First-principles data

bixbyite In2O3 in Ia-3, Ge on In's site next to Zn on In's site, charge +1, spin 1/2, on the In site with 6 O at a mean 2.18 Å and the In site with 6 O at a mean 2.19 Å, about C1 symmetry, nucleus: In with 6 O at 2.11 to 2.27 Å, 2.27 Å from the atom with the most spin by r2SCAN on HSE06 geometries (remark: a lower, rearranged state exists) => ¹¹⁵In nuclear quadrupole coupling constant 151 MHz, integrated spin magnetization in the atom's Voronoi volume -0.004 electrons